First-principles data

Compound, Space group, System, Method, Remark, Rigid ΔW_sep per He atom (doped minus pure crystal) [eV], "Ideal cleavage strength (rigid separation, estimated at the opening where the r2SCAN stress peaks) [GPa]", "Peak traction change Δσ_max/σ_max,0 relative to the pure crystal (estimated at the r²SCAN peak opening) [%]"
Cu (copper), "Fm-3m, cubic", "(111) cleavage through a layer of interstitial He, 4.52 He atoms/nm² (1 per 4 primitive surface cells), charge-neutral supercell, cleaved between atomic layers 2.06 Å apart", PBEsol on rescaled r2SCAN geometries, not checked against measurements; the guests' form in the crystal is probably only metastable, -2.38, 9.82, -58.6